1. Cl substituting for Al at the Σ3 (112)[1-10] symmetric tilt grain boundary in RuAl with the CsCl structure, 1 solute atom per 0.87 nm²: RPBE (remark: not checked against measurements) segregation energy at the most stable site, relative to a substitutional site in bulk RuAl (negative = favorable segregation) -0.93 eV